- O-vacancy defect near the interface of an amorphous SiO2 film on amorphous InGaZnO4, 1.2 Å into the amorphous InGaZnO4 from interface 2, at a site bonded to 3 In: r2SCAN (remark: one site in one model; one charge is only metastable; the glass itself may hold the carrier; not converged with the cell's size; an unsure charge correction; the same calculation in HSE06 missed its lab check) E_t − E_v (0/-2), a-InGaZnO4 2.10 eV, E_t − E_v (-1/-2), a-InGaZnO4 1.74 eV
- an O vacancy with added N near the interface of amorphous Al2O3 on amorphous InGaZnO4, 2.5 Å into the amorphous InGaZnO4 from interface 2: HSE06 (remark: one site in one model; a metastable level; the glass itself may hold the carrier; includes a wider rearrangement of the stack; this method missed its lab check) E_t − E_v (+2/+1), a-InGaZnO4 2.10 eV